First-principles data

Task: estimate the HISS result for an O vacancy near the interface of amorphous Al2O3 on bixbyite In2O3(001) (1.9 Å into the amorphous Al2O3 from interface 1) (remark: one site in one model; shallow levels aren't counted; includes a wider rearrangement of the stack; a lower structure may be missing).
Answer: q (stable for all E_F in the bixbyite In2O3 gap) 2 e